Task: estimate the r2SCAN result for Zr4Rh7Ge6 (space group Im-3m).
Answer: imaginary part of the interband dielectric function at 3 eV 17 and imaginary part of the interband dielectric function at 5 eV 11

Task: estimate the r2SCAN result for Ca₂Ga₅Ge (space group Cmcm, no. 63).
Answer: imaginary part of the interband dielectric function at 0.5 eV 53, imaginary part of the interband dielectric function at 0.75 eV 36, imaginary part of the interband dielectric function at 1 eV 37, imaginary part of the interband dielectric function at 1.25 eV 29, imaginary part of the interband dielectric function at 1.5 eV 29 and imaginary part of the interband dielectric function at 2 eV 29